PET-MAD-S 1.6 (machine-learned potential) run on Cs2Rb2HgSb2 (space group R-3m), on the lattice of Cs2K2HgSb2 finished: bulk modulus = 12 GPa
EAM (force field) run on AuCu₃Pd (space group C2/c, monoclinic) finished: bulk modulus = 126 GPa
SevenNet-l3i5 (machine-learned potential) run on AuF₆Sb (space group Fm3̄m, cubic) finished: bulk modulus = 23 GPa
MACE-MPA-0 (machine-learned potential) run on AlNi₅ (space group Pmmn, orthorhombic) finished: bulk modulus = 180 GPa
PET-OMat-S (machine-learned potential) run on Rb₃SbSeTe₃ (space group R3m, rhombohedral) finished: bulk modulus = 9 GPa
DFT-PBEsol run on BiGaHf₂Pt₂ (space group P4̄m2, tetragonal) finished: bulk modulus = 148 GPa
DFT-PBEsol run on GeO₄V (space group I4̄, tetragonal) finished: bulk modulus = 17 GPa
MACE-MPA-0 (machine-learned potential) run on AuHgSc (space group P6₃/mmc, hexagonal) finished: bulk modulus = 85 GPa
MACE-MPA-0 (machine-learned potential) run on AlCdNO (space group Pmc2₁, orthorhombic) finished: bulk modulus = 125 GPa
MACE-MPA-0 (machine-learned potential) run on Ti2SiMoC4 (space group P3m1) finished: bulk modulus = 152 GPa
PET-OMAD-S (machine-learned potential) run on LaOs2Ga2C (space group P4/mmm) finished: bulk modulus = 163 GPa
PET-OMat-S (machine-learned potential) run on AgAlC₂Nb₄ (space group P6̄m2, hexagonal) finished: bulk modulus = 153 GPa
PET-OMat-S (machine-learned potential) run on Ni₃Ti₂V (space group R3̄m, rhombohedral) finished: bulk modulus = 164 GPa
MACE-MPA-0 (machine-learned potential) run on BiO₂PSr₅ (space group Cm, monoclinic) finished: bulk modulus = 38 GPa
DFT-HSE06 run on AlCuSiTe₄ (space group I4̄, tetragonal) finished: bulk modulus = 33 GPa
PET-OMat-S (machine-learned potential) run on BeCdSSe (space group R3m, rhombohedral) finished: bulk modulus = 58 GPa
DFT-PBEsol run on W3Ag2Ni (space group P4/mmm), on the lattice of W3Ir2Ni finished: bulk modulus = 299 GPa
rVV10 run on SSe₃Ti₂ (space group P2₁/m, monoclinic) finished: bulk modulus = 41 GPa
SevenNet-l3i5 (machine-learned potential) run on PtNi15 (space group P-6m2) finished: bulk modulus = 218 GPa
SevenNet-l3i5 (machine-learned potential) run on NiPt₂Ru₃ (space group P3m1, trigonal) finished: bulk modulus = 268 GPa
PET-OMAD-S (machine-learned potential) run on Ge₂NSc₂Y₂ (space group I4/mmm, tetragonal) finished: bulk modulus = 92 GPa
PET-OMat-S (machine-learned potential) run on Bi₂Rb₂Sc₂Te (space group I4/mmm, tetragonal) finished: bulk modulus = 21 GPa
Stillinger-Weber (force field) run on wurtzite HgTe (space group P63mc), on the lattice of CdTe finished: bulk modulus = 41 GPa; vs experiment: unstrained HgTe (cubic ZnS type, F-43m): bulk modulus 44 GPa (mean cation polyhedral modulus, equals crystal's by symmetry)
WC run on HgInSbSe (space group R3m, rhombohedral) finished: bulk modulus = 48 GPa